Simulation summary

Q: What does DFT-PBEsol give for triclinic Mg$_2$AgAuIn$_2$Te$_6$ (P1)?
A: The energy of formation is -0.38 eV per atom.

Q: What does PBEsol+D4 give for Ba3SiO5 (P-43m)?
A: The energy of formation is -2.96 eV per atom.